First-principles data

(101) surface of α-cristobalite SiO<sub>2</sub> with 4.9 Q³ silanols per nm², reaction O-GeMe3* + H → O-GeMe2* + CH4 (ligand's removal by a hydrogen atom; following O-H* + GeMe4 → O-GeMe3* + CH4; the grafted Ge is bonded to one O of the surface), 1.63 nm² cell by r2SCAN+rVV10 (remark: charges from the smooth valence density) → QTAIM charge on the reacting Ge atom at the transition state 1.55 e, QTAIM charge on the reacting C atom at the transition state -0.35 e, QTAIM charge on the reacting H atom at the transition state -0.10 e